Simulation summary

Task: estimate the hybrid DFT (HSE06) result for CoZrSi (space group Pnma).
Answer: volume 14.5 Å³/atom

Task: estimate the rev-vdW-DF2 result for Sr2SeI2 (space group P-3m1).
Answer: hole mass (harmonic mean over directions) 0.642 m_e, shear modulus (Hill average) 9.62 GPa, Young's modulus (Hill average) 24.51 GPa, elastic constant C11 39.39 GPa and elastic constant C12 11.90 GPa